Calculated properties

tetragonal Zr3Pd4Bi4 [I-42m], n-type conduction
functional: r2SCAN with spin–orbit coupling
remark: The undoped crystal's own electrons and holes change the coefficient by 10 μV/K or more up to 10¹⁸ per cm³ at 600 K and up to 10¹⁹ at 900 K, and the second set's often at heavier doping and lower temperature too. Those values hang on the gap, and on giving electrons and holes the same relaxation time. HSE06 gives these bands a gap of 0.54 eV
thermoelectric power (TEP) at 300 K with doping of 1e+18 per cubic centimetre: -368 uV/K
thermoelectric power (TEP) at 300 K with doping of 1e+19 per cubic centimetre: -180 uV/K
thermoelectric power (TEP) at 300 K with doping of 1e+20 per cubic centimetre: -80 uV/K
thermoelectric power (TEP) at 300 K with doping of 1e+21 per cubic centimetre: -58 uV/K

SrGa3(BO3)4 [R32]
functional: r2SCAN
remark: without LO-TO splitting
highest-frequency Γ mode without LO–TO splitting: 1299 cm⁻¹

Ca2Fe7O11 [C2/m]
functional: r2SCAN+U
net spin moment: 0.0 μB/atom

rhombohedral ScInSe2 [R-3m]
functional: r2SCAN+rVV10
percent a-axis strain at 1% volumetric strain: 0.35
percent expansion of the c axis for 1% volume expansion: 0.30

hexagonal La5Sn3 [P63/mcm]
functional: r2SCAN
a-axis thermal pressure coefficient at 300 K: 1.3 MPa/K
temperature derivative of thermal pressure in the b direction at 300 K: 1.3 MPa/K
c-axis thermal pressure coefficient at 300 K: 1.5 MPa/K

tetragonal MnSn2O6 [P42/mnm]
functional: r2SCAN+U
vibrational contribution to the free energy at 50 K: 74 meV atom⁻¹
vibrational contribution to the free energy at 100 K: 73 meV atom⁻¹
vibrational contribution to the free energy at 200 K: 67 meV atom⁻¹
vibrational contribution to the free energy at 298 K: 53 meV atom⁻¹
vibrational contribution to the free energy at 600 K: -22 meV atom⁻¹
vibrational contribution to the free energy at 1000 K: -177 meV atom⁻¹

hexagonal W3MoTe2Se6 [P-6m2]
functional: r2SCAN and r2SCAN+rVV10
high-frequency dielectric constant: 13.0
ionic part of the relative permittivity: 0.42
RI: 3.61
birefringence Δn: 1.401
below-gap reflectance: 0.320
electronic polarisability: 50.0 Å³ per formula unit

orthorhombic SnICl [Pnma]
functional: r2SCAN+rVV10
Cl a-axis RMS displacement at 298 K: 0.134 Å
RMS atomic displacement (Cl, b axis, 298 K): 0.147 Å
rms thermal displacement of Cl atoms parallel to c at 298 K: 0.146 Å